Relaxed structures from a DFT study of interstitial Cl near the interface of amorphous HfO2 on amorphous In3GaZn2O8

They can include metastable forms and reference structures, such as a clean host or a free molecule. Learned potentials proposed many of the starting structures, and made any amorphous part.

A periodic cell (Ga10Hf40In30O160Zn20), relaxed in r2SCAN:
260
Lattice="11 0 0 0 11 0 0 0 26.6804" pbc="T T T"
O 5.184 3.351 0.035
O 7.848 0.801 0.084
O 2.63 1.112 0.215
O 6.193 8.414 0.194
In 1.645 9.214 0.238
O 4.339 5.839 0.403
O 5.068 10.979 0.535
Ga 0.767 4.125 0.739
O 3.442 8.318 0.696
Zn 4.386 1.834 0.902
O 10.348 5.421 0.9
In 9.64 1.754 0.984
O 0.276 7.772 1.152
O 7 5.318 1.433
Zn 6.826 7.298 1.683
Zn 7.006 0.64 1.921
In 9.802 9.33 1.85
O 0.815 10.206 1.915
O 0.481 2.714 1.974
Zn 5.653 4.008 2.037
O 1.858 5.09 2.002
In 4.681 9.534 2.016
In 1.802 1.049 2.235
In 3.59 6.519 2.168
O 8.648 7.558 2.313
O 9.057 0.221 2.428
In 8.809 5.18 2.421
Ga 0.668 6.473 2.458
O 3.459 2.29 2.587
O 6.15 2.236 2.694
O 9.009 3.088 2.773
O 5.264 7.659 2.863
O 3.162 10.514 3.118
O 2.054 7.393 3.286
O 5.958 10.62 3.337
O 4.595 5.022 3.392
Zn 2.992 3.897 3.474
Zn 4.543 1.078 3.749
O 10.493 5.79 3.683
In 1.611 9.3 3.853
Zn 7.581 2.398 3.992
In 10.921 3.463 3.996
O 10.397 9.143 3.981
O 0.648 1.287 4.216
O 7.853 5.577 4.292
In 9.893 0.147 4.524
In 9.124 7.425 4.546
In 5.718 6.485 4.697
O 7.969 0.676 4.981
O 1.8 3.845 4.961
O 7.17 8.022 5.02
In 6.633 9.931 5.277
O 3.579 1.369 5.398
O 9.769 3.649 5.682
O 7.042 3.046 5.752
O 3.807 6.837 5.755
Ga 8.051 4.615 5.891
O 1.882 9.149 5.897
In 1.588 1.377 6.167
O 4.737 9.696 6.29
In 2.594 5.216 6.356
O 6.248 5.42 6.396
O 10.729 0.109 6.496
O 9.845 7.937 6.468
Ga 3.418 8.406 6.632
Ga 4.252 0.41 6.824
Zn 5.47 3.533 6.922
Zn 0.245 9.19 6.931
In 7.629 1.392 7.02
O 7.444 10.32 7.198
O 5.555 1.523 7.437
O 8.758 5.325 7.479
O 0.964 5.578 7.512
O 3.785 4.132 7.595
In 10.533 4.008 7.697
O 2.716 0.382 7.809
O 0.873 2.339 7.917
Ga 9.117 7.091 7.889
O 9.09 2.314 8.118
Zn 6.462 6.009 8.177
O 3.026 8.084 8.45
In 10.385 0.601 8.555
O 7.536 7.575 8.749
O 6.356 4.02 8.829
O 0.528 9.741 8.836
Zn 1.383 6.704 9.036
In 7.042 9.682 9.104
O 10.357 7.046 9.262
Zn 5.411 1.273 9.433
Zn 2.13 2.066 9.375
In 2.638 9.955 9.429
In 4.377 4.428 9.634
O 4.91 10.357 9.609
O 7.285 1.138 9.706
O 9.092 10.034 9.722
In 8.036 3.335 9.79
O 10.048 4.254 9.817
O 5.357 6.377 9.783
O 4.009 2.42 9.92
O 2.696 5.654 10.204
Ga 10.519 8.794 10.259
O 10.462 1.232 10.514
In 3.773 7.386 10.634
O 2.297 0.515 10.722
O 1.289 7.92 10.714
Ga 9.796 5.927 10.787
In 7.012 7.073 11.054
O 6.606 9.098 11.143
In 8.573 0.554 11.248
O 1.677 3.02 11.183
O 8.009 5.265 11.182
O 9.162 7.675 11.349
In 10.636 3.06 11.63
O 3.48 9.146 11.616
Ga 5.112 10.122 11.595
O 8.515 2.684 11.789
Zn 0.773 0.389 11.854
In 3.574 1.94 11.956
O 4.088 4.093 12.075
In 2.073 4.857 12.088
O 10.848 9.688 12.061
O 5.436 0.889 12.234
O 10.893 5.266 12.169
O 5.294 6.827 12.477
In 1.415 8.353 12.776
Zn 8.121 4.24 12.924
O 8.088 10.683 13.034
In 9.168 8.798 13.127
O 10.837 1.508 13.162
Ga 5.017 5.161 13.22
O 2.304 6.497 13.425
O 2.628 0.991 13.572
O 5.216 9.853 13.663
O 6.44 4.165 13.771
O 1.253 3.908 13.938
O 10.732 7.574 13.918
O 7.714 7.68 14.036
Zn 5.851 8.028 13.967
Hf 6.394 0.412 14.21
O 9.301 4.639 14.398
Hf 0.111 5.661 14.378
Zn 3.409 10.374 14.361
Zn 9.816 0.722 14.694
Hf 1.215 2.048 14.695
O 2.285 8.781 14.706
O 4.364 5.322 14.974
O 5.261 1.949 15.073
O 8.115 0.433 15.402
Hf 3.159 6.979 15.377
O 0.515 10.949 15.388
Zn 8.345 6.735 15.545
O 10.465 2.423 15.684
Hf 5.872 3.926 15.741
O 4.93 7.982 15.688
O 1.565 5.856 15.937
O 2.508 2.401 16.224
O 5.874 10.759 16.156
O 10.073 5.997 16.251
O 3.149 10.75 16.309
O 7.55 2.833 16.353
Hf 9.319 3.908 16.397
O 6.999 5.475 16.376
Hf 1.401 9.756 16.671
Hf 4.389 1.234 16.828
O 7.704 7.96 17.053
Hf 5.867 8.946 17.2
Hf 7.853 0.95 17.32
O 4.72 3.43 17.33
O 2.555 7.848 17.326
O 10.851 8.316 17.389
O 0.176 4.124 17.601
Hf 0.683 6.446 17.686
O 9.546 10.7 17.678
Hf 2.06 3.335 17.911
O 8.681 4.67 18.198
O 5.992 1.29 18.283
O 9.279 2.084 18.279
Hf 7.128 6.03 18.349
O 5.359 7.395 18.431
Hf 9.094 8.827 18.352
O 4.563 9.913 18.544
O 7.29 10.054 18.526
O 1.349 10.687 18.486
O 3.414 1.903 18.677
O 2.235 5.184 18.746
O 0.936 2.157 19.13
Hf 10.543 0.575 19.253
Hf 3.638 8.164 19.335
Hf 5.286 2.996 19.419
Hf 10.098 3.688 19.419
O 6.046 4.811 19.365
O 10.721 5.898 19.513
O 8.388 7.198 19.511
O 1.521 7.726 19.746
O 10.082 9.483 20.024
Hf 2.572 0.667 20.092
Hf 6.001 10.735 20.056
O 6.877 2.361 20.469
Hf 1.586 5.792 20.642
O 4.575 1.028 20.737
O 9.874 1.964 20.728
O 8.748 4.509 20.714
O 3.669 6.609 20.652
O 2.795 9.691 20.736
O 5.205 9.092 20.938
O 0.716 0.19 21.016
O 0.517 4.043 21.03
O 4.348 3.662 21.132
Hf 9.367 6.338 21.138
Hf 0.793 9.085 21.205
O 7.457 10.674 21.418
O 2.36 1.952 21.701
Hf 7.57 3.41 21.942
O 0.168 6.982 21.916
Hf 0.385 2.194 22.083
O 8.141 7.632 22.121
Hf 4.46 5.467 22.167
O 6.478 5.112 22.377
O 2.338 5.593 22.537
Hf 4.048 9.086 22.606
Hf 4.192 2.138 22.663
Hf 8.336 9.55 22.687
O 10.344 9.454 22.812
O 2.085 8.509 22.852
O 4.129 0.03 23.129
O 8.899 5.341 23.09
O 5.049 7.267 23.139
O 6.256 2.325 23.231
O 8.926 2.564 23.275
O 0.474 0.862 23.704
O 4.16 4.075 23.662
Hf 7.236 6.555 23.694
O 0.489 3.326 23.802
Hf 1.399 6.819 23.807
O 7.259 8.645 24.248
O 8.679 10.858 24.355
O 3.247 1.892 24.541
Hf 9.78 4.123 24.515
Hf 7.546 1.652 24.644
Hf 10.798 10.277 24.683
O 4.224 9.127 24.774
O 6.09 0.234 24.91
O 10.985 5.807 24.907
O 2.949 6.422 25.024
O 5.816 5.828 25.089
O 0.407 8.29 25.209
O 1.904 10.426 25.211
Hf 3.953 0.074 25.276
Hf 1.274 1.88 25.361
O 8.053 3.4 25.536
O 8.378 6.27 25.47
Hf 3.861 4.427 25.607
Hf 4.63 7.407 25.709
Hf 7.267 9.856 25.892
O 10.606 3.087 26.217
O 2.094 3.746 26.177
Hf 10.045 7.039 26.239
O 10.84 0.55 26.302
Zn 6.948 4.767 26.273
O 9.148 9.046 26.464

A periodic cell (ClGa20Hf80In60O320Zn40, charge +1), relaxed in HSE06:
521
Lattice="11 11 0 -11 11 0 0 0 26.6804" pbc="T T T"
O 4.208 5.682 0.253
In -9.255 9.253 0.271
In 1.672 9.277 0.259
O 4.357 16.791 0.304
O -5.949 11.021 0.514
Cl 6.624 7.124 0.596
O 4.917 11.076 0.57
O -7.513 8.291 0.703
O 3.434 8.266 0.689
Ga 0.809 15.105 0.735
Ga 0.822 4.065 0.769
O -0.483 5.397 0.929
In -1.403 12.857 0.948
O -0.535 16.479 0.883
In -1.33 1.809 0.986
O 0.388 7.807 1.127
Zn -5.883 12.868 1.118
Zn 4.93 12.923 1.129
O 0.327 18.82 1.131
O -3.96 5.305 1.425
Zn -4.096 7.38 1.42
O -3.872 16.108 1.369
O -3.575 9.701 1.483
O 7.5 9.698 1.458
O -2.148 7.356 1.569
In -1.396 9.402 1.795
In -1.234 20.4 1.83
O 0.601 2.576 1.926
O -10.23 10.239 1.884
O 0.696 10.227 1.924
In -9.045 11.967 1.919
O 0.539 13.686 1.946
O 1.936 16.105 1.919
O 1.935 5.05 1.974
In -6.112 9.526 1.958
In 4.586 9.603 1.982
In 3.669 6.522 2.053
In 3.669 17.546 2.078
Zn 7.199 11.46 2.238
In 1.707 12.016 2.328
In -2.105 5.271 2.362
Ga 0.723 6.45 2.387
Zn -3.76 11.403 2.401
O -7.409 13.183 2.436
Zn 5.923 15.137 2.412
In -2.11 16.305 2.389
Ga 0.735 17.481 2.403
O -2.108 18.512 2.438
O -1.745 11.427 2.487
O 9.246 11.393 2.496
O 3.479 13.167 2.491
O 6.377 13.277 2.542
Zn -5.017 15.117 2.51
O -4.575 13.255 2.571
Zn 7.072 8.22 2.696
O -1.84 3.202 2.78
O -5.616 7.631 2.754
O -1.864 14.23 2.795
O -7.847 10.438 2.924
O 5.12 7.807 3.003
O 3.017 10.47 3.087
O 2.116 7.34 3.237
O 2.118 18.403 3.225
Zn 3.025 3.844 3.273
Zn 3.005 14.878 3.282
O 4.629 5.074 3.419
O 4.599 16.056 3.419
O 5.76 10.7 3.508
O -5.226 10.688 3.587
O -0.512 5.984 3.659
In 1.474 9.182 3.739
O -0.387 16.782 3.681
In 1.598 20.299 3.753
O -0.771 9.113 3.9
Zn -6.756 11.875 3.86
Zn 4.264 11.914 3.879
In -0.001 3.357 4.024
Zn 7.738 13.445 3.979
Zn -3.218 13.475 4.017
In -0.031 14.523 4.025
O -0.578 20.184 3.988
O -3.114 5.627 4.245
O 0.656 1.309 4.343
O 0.66 12.323 4.286
O -3.096 16.64 4.295
In -1.072 11.146 4.534
In 9.932 11.155 4.555
In -1.701 18.393 4.586
In -5.253 6.582 4.664
In -1.79 7.388 4.678
O 7.227 8.173 4.707
O 1.854 3.994 4.764
In 5.617 6.576 4.756
O 1.869 14.972 4.802
O -3.744 8.096 4.876
O -3.004 11.696 4.955
O 7.979 11.682 4.952
In -4.377 9.93 5.364
In 6.571 9.985 5.351
O -7.534 12.298 5.519
O 3.471 12.326 5.535
O -1.21 3.686 5.65
O 3.743 6.879 5.748
O -3.964 14.118 5.719
O 7.055 14.092 5.699
O -1.229 14.658 5.682
O 3.813 17.905 5.682
O 1.795 9.247 5.774
O -9.134 9.292 5.804
Ga -2.927 4.657 5.863
Ga -2.93 15.674 5.89
In 2.549 5.22 6.276
O 4.698 9.695 6.342
In -9.478 12.117 6.278
In 1.523 12.167 6.263
In 2.601 16.259 6.254
O -4.702 5.511 6.352
O -6.256 9.694 6.37
O -4.705 16.555 6.388
O -0.34 11.054 6.517
O -1.155 18.898 6.51
O -1.134 7.918 6.558
Ga -7.642 8.452 6.568
Ga 3.298 8.463 6.561
O 10.633 11.028 6.554
Ga -6.756 11.392 6.936
Zn -5.513 14.58 6.923
Zn 5.496 14.584 6.893
Zn 0.27 9.171 6.993
Ga 4.228 11.394 6.951
In -3.392 12.435 6.975
In 7.614 12.424 6.976
Zn 0.27 20.153 6.95
O 7.419 10.349 7.206
O -3.546 10.367 7.221
O -5.447 12.561 7.418
O 5.555 12.553 7.409
O 3.815 4.245 7.531
O -2.21 5.3 7.465
O 0.975 5.502 7.519
O 3.827 15.248 7.519
O -2.216 16.292 7.495
O 1 16.516 7.487
In -0.454 3.954 7.684
In -0.44 14.971 7.688
O 0.843 2.25 7.93
O -8.28 11.283 7.93
O 2.695 11.272 7.919
O 0.843 13.259 7.93
Ga -1.874 18.035 7.932
Ga -1.867 7.031 7.951
O -1.928 2.3 8.082
O -1.928 13.301 8.086
Zn -4.641 6.041 8.174
Zn -4.647 17.05 8.218
O 2.807 8.1 8.296
O 2.851 19.079 8.299
In -0.708 11.575 8.575
In 10.303 11.562 8.583
O -3.477 7.547 8.743
O 7.524 7.56 8.738
O -4.68 15.078 8.826
O 6.329 15.066 8.813
O 0.448 9.759 8.87
O 0.465 20.732 8.851
Zn 1.451 6.716 9.006
Zn 1.46 17.713 8.991
In -3.981 9.65 9.098
In 7.021 9.657 9.101
O -0.608 7.014 9.299
O -0.611 18.014 9.277
Zn -5.584 12.315 9.439
Zn 5.42 12.315 9.434
Zn -8.876 12.928 9.37
Zn 2.115 12.931 9.377
In -8.407 9.777 9.533
In 2.587 9.779 9.55
In 4.295 4.459 9.582
O -5.991 10.384 9.579
O 5.004 10.384 9.575
In 4.305 15.451 9.565
O -1.98 10.038 9.747
O 9.031 10.033 9.735
O 7.29 12.234 9.72
O -3.715 12.259 9.731
In -2.989 3.349 9.76
O -0.98 4.226 9.802
O -5.733 6.399 9.83
In -2.986 14.358 9.759
O -0.969 15.227 9.801
O 5.26 6.411 9.857
O -7.022 13.447 9.899
O 3.978 13.441 9.893
O 2.653 16.642 10.25
O 2.646 5.655 10.262
Ga -0.522 8.795 10.271
Ga -0.509 19.785 10.257
O -0.579 1.189 10.526
O -0.58 12.193 10.524
O 1.303 8.038 10.723
O -8.696 11.437 10.745
O 2.302 11.441 10.75
O 1.303 19.012 10.711
Ga -1.214 5.895 10.787
Ga -1.208 16.898 10.776
In -4.006 7.04 10.991
In 6.998 7.051 11.009
In 3.762 7.181 11.145
In 3.77 18.177 11.109
O 1.642 2.958 11.194
O -3.003 5.255 11.17
O -4.378 9.053 11.161
O 6.634 9.067 11.164
O 1.643 13.956 11.19
O -2.999 16.262 11.163
O -1.853 7.653 11.333
In -2.484 11.581 11.252
In 8.52 11.57 11.253
O -1.845 18.654 11.326
O -7.45 9.135 11.541
Ga -5.854 10.117 11.542
Ga 5.151 10.122 11.542
In -0.398 3.021 11.584
O 3.558 9.145 11.552
In -0.394 14.023 11.589
O -2.495 2.691 11.77
O -2.489 13.7 11.773
Zn -10.248 11.375 11.857
Zn 0.745 11.373 11.854
In -7.447 12.912 11.929
In 3.557 12.911 11.929
O 4.04 4.067 12.103
In 2.023 4.777 12.116
O -0.217 9.683 12.096
O 4.042 15.057 12.102
In 2.029 15.778 12.106
O -0.203 20.679 12.082
O -0.136 5.225 12.172
O -5.587 11.876 12.217
O 5.421 11.876 12.219
O -0.13 16.229 12.164
O -5.61 6.741 12.538
O 5.396 6.752 12.555
In 1.305 8.318 12.797
In 1.32 19.315 12.78
Zn -2.96 4.199 12.906
Zn -2.957 15.208 12.903
O -2.957 10.689 13.018
O 8.06 10.691 13.027
In -1.895 8.792 13.087
In -1.878 19.791 13.085
O -0.179 1.514 13.158
O 2.59 6.593 13.172
O -0.175 12.511 13.159
O 2.588 17.586 13.172
Ga 4.968 5.096 13.27
Ga 4.97 16.089 13.267
O -8.388 12.003 13.564
O 2.619 11.999 13.564
O -5.804 9.852 13.66
O 5.204 9.855 13.675
O -4.612 15.097 13.793
O 6.385 15.085 13.797
O -0.316 7.486 13.865
O 1.234 14.928 13.947
O -0.303 18.49 13.859
O 1.228 3.932 13.957
Zn -5.138 8.045 13.966
Zn 5.873 8.05 13.987
O -3.281 7.733 14.095
O 7.731 7.731 14.089
Hf -4.639 11.411 14.198
Hf 6.364 11.413 14.208
Zn -7.628 10.364 14.326
Zn 3.375 10.362 14.332
O -1.812 4.595 14.417
Hf -0.035 5.577 14.372
O -1.801 15.595 14.409
Hf -0.025 16.579 14.361
O -8.769 8.768 14.65
Hf 1.188 2.03 14.684
O 2.23 8.765 14.659
Zn -1.203 11.732 14.703
Zn 9.789 11.732 14.697
Hf 1.197 13.03 14.679
O 4.316 5.3 15.006
O 4.319 16.295 15.004
O -5.784 12.926 15.086
O 5.213 12.92 15.096
Hf 3.137 6.996 15.346
Hf 3.137 17.994 15.333
O -10.504 10.955 15.389
O 0.502 10.953 15.391
O -2.92 11.452 15.379
O 8.079 11.45 15.387
Zn -2.715 6.712 15.565
Zn -2.707 17.716 15.566
O -0.559 2.441 15.663
O -6.105 7.975 15.664
O 4.894 7.98 15.676
O -0.548 13.438 15.661
O 1.483 5.921 15.816
Hf -5.171 14.899 15.764
Hf 5.82 14.892 15.769
O 1.49 16.911 15.808
O -5.132 10.761 16.168
O 5.877 10.766 16.188
O -8.531 13.378 16.222
O 2.476 13.368 16.223
O -0.985 16.954 16.242
O -0.996 5.949 16.253
O -7.875 10.717 16.284
O 3.13 10.71 16.291
Hf -1.749 3.864 16.431
O -4.044 5.441 16.385
O -3.509 13.811 16.377
O 7.483 13.803 16.388
Hf -1.735 14.865 16.421
O -4.048 16.455 16.38
Hf -9.623 9.737 16.663
Hf 1.377 9.739 16.672
Hf -6.652 12.211 16.83
Hf 4.35 12.204 16.846
O -3.351 7.937 17.058
O 7.649 7.942 17.059
Hf -5.178 8.934 17.185
Hf 5.821 8.936 17.202
O 2.499 7.83 17.274
Hf -3.206 11.922 17.303
Hf 7.787 11.916 17.313
O -6.329 14.393 17.333
O 4.667 14.392 17.345
O 2.494 18.827 17.254
O -0.196 8.292 17.375
O -0.195 19.293 17.37
O 0.141 4.112 17.59
Hf 0.642 6.415 17.633
O 0.154 15.116 17.582
Hf 0.654 17.42 17.622
O -1.52 10.689 17.657
O 9.476 10.688 17.662
Hf 2.021 3.315 17.9
Hf 2.032 14.313 17.896
O -1.751 2.078 18.246
O -2.362 4.654 18.217
O -1.744 13.084 18.229
O -2.351 15.664 18.197
Hf -3.919 6.02 18.345
Hf -1.953 8.814 18.332
O -5.05 12.269 18.303
O 5.95 12.269 18.324
Hf -3.908 17.022 18.344
Hf -1.95 19.812 18.332
O -5.678 7.388 18.418
O 5.319 7.394 18.429
O -6.487 9.893 18.516
O 4.508 9.9 18.531
O -3.767 10.029 18.511
O 7.232 10.026 18.534
O -9.705 10.674 18.468
O 1.296 10.675 18.474
O 2.184 5.184 18.694
O -7.63 12.889 18.665
O 3.371 12.888 18.677
O 2.199 16.183 18.691
O 0.903 2.137 19.119
O 0.907 13.141 19.114
Hf -0.507 0.568 19.221
Hf -0.507 11.574 19.217
O -5.007 15.809 19.325
O 5.994 15.803 19.341
Hf -0.942 3.675 19.423
Hf -7.365 8.15 19.371
Hf 3.618 8.152 19.369
Hf -5.748 13.993 19.419
Hf 5.251 13.988 19.44
Hf -0.93 14.679 19.412
O -0.31 5.877 19.499
O -2.647 7.19 19.49
O -0.293 16.884 19.487
O -2.636 18.193 19.491
O 1.525 18.726 19.735
O 1.505 7.729 19.753
O -0.982 9.499 19.99
Hf -5.085 10.704 20.017
Hf 5.907 10.696 20.043
O -0.967 20.492 19.988
Hf -8.492 11.679 20.072
Hf 2.503 11.685 20.088
O -4.162 13.426 20.485
O 6.829 13.416 20.518
Hf 1.54 5.786 20.611
O 3.635 6.558 20.619
Hf 1.555 16.776 20.599
O 3.65 17.564 20.632
O -1.16 1.943 20.705
O -2.277 4.488 20.729
O -8.266 9.719 20.722
O 2.72 9.72 20.737
O -6.475 12.034 20.711
O 4.519 12.032 20.726
O -1.162 12.953 20.686
O -2.281 15.509 20.69
O -5.91 9.039 20.899
O 5.076 9.029 20.911
O 0.496 3.993 21.025
O -10.348 11.191 20.994
O 0.64 11.197 20.998
O 0.489 15.003 21.026
Hf -1.695 6.332 21.118
O -6.697 14.681 21.116
O 4.31 14.681 21.143
Hf -1.665 17.338 21.108
Hf 0.706 9.092 21.179
Hf 0.727 20.078 21.159
O -3.675 10.634 21.391
O 7.315 10.618 21.427
O -8.686 12.929 21.704
O 2.304 12.929 21.721
O 0.104 6.977 21.876
O 0.144 17.987 21.86
Hf -3.482 14.473 21.958
Hf 7.502 14.468 21.99
Hf 0.339 2.156 22.059
O -2.94 7.596 22.096
Hf 0.316 13.147 22.08
O -2.932 18.592 22.098
Hf 4.41 5.487 22.178
Hf 4.432 16.489 22.195
O -4.559 5.198 22.384
O -4.566 16.194 22.37
O 2.267 5.645 22.503
O 2.3 16.607 22.493
Hf 3.894 9.143 22.581
Hf -7.073 9.161 22.579
Hf -6.832 13.156 22.623
Hf -2.782 9.509 22.661
Hf 8.22 9.494 22.684
Hf 4.153 13.155 22.654
O 1.952 8.573 22.817
O -0.767 9.4 22.792
O 1.988 19.587 22.801
O -0.766 20.396 22.79
O -2.097 16.33 23.024
O -2.115 5.342 23.074
O 4.202 11.04 23.119
O -6.805 11.063 23.117
O 4.756 7.342 23.25
O -4.787 13.351 23.223
O -2.062 13.593 23.232
O -2.112 2.588 23.292
O -6.217 7.377 23.252
O 6.2 13.345 23.269
O 4.05 4.058 23.591
O 4.071 15.065 23.626
O 0.631 0.654 23.714
O 0.603 11.677 23.722
Hf 1.441 17.861 23.746
O 0.415 3.231 23.819
Hf -3.698 6.572 23.798
Hf 1.295 6.866 23.762
O 0.454 14.23 23.821
Hf -3.67 17.535 23.777
O -2.371 10.896 24.238
O -3.703 8.629 24.269
O 7.339 8.591 24.309
O 8.641 10.869 24.306
Hf -1.253 15.191 24.508
Hf -1.286 4.211 24.563
Hf -3.445 12.676 24.626
O -7.771 12.884 24.57
O 3.253 12.858 24.579
Hf -0.475 10.255 24.685
Hf 7.537 12.71 24.672
Hf -0.433 21.23 24.663
O -7.223 9.223 24.838
O 3.803 9.169 24.806
O 0.052 16.877 24.826
O -0.06 5.893 24.914
O -4.85 11.18 24.914
O -5.211 5.824 24.988
O 5.802 5.808 24.973
O 2.77 6.29 24.977
O 6.168 11.171 24.991
O 2.851 17.302 25.025
O 0.56 8.481 25.229
Hf 4.121 11.103 25.249
O 0.647 19.478 25.223
Hf 1.158 1.89 25.26
Hf -6.854 11.143 25.252
Hf 1.194 12.869 25.287
O -2.957 14.496 25.396
O -2.42 17.203 25.395
O -2.979 3.501 25.486
O -2.558 6.224 25.481
Hf 4.4 7.308 25.472
Hf 3.808 4.222 25.561
Hf -6.476 7.405 25.567
Hf 3.835 15.343 25.589
Hf -3.696 9.908 26.086
Hf 7.434 9.939 26.057
O -0.149 0.544 26.182
O -0.416 3.106 26.219
O -1.701 9.159 26.229
O -0.201 11.598 26.194
O -0.412 14.16 26.217
Hf -0.809 18.072 26.198
O 2.132 3.471 26.299
Zn -4.253 4.692 26.305
O 2.315 11.195 26.307
O -5.74 14.111 26.342
O 2.151 14.523 26.278
Zn -4.292 15.547 26.254
O -1.638 20.066 26.255
Hf -0.963 7.119 26.357
O 5.251 14.224 26.449
O 5.924 8.498 26.525
O -8.611 11.31 26.483
O -4.942 8.316 26.571
O -3.062 11.991 26.602
O 7.986 11.952 26.648
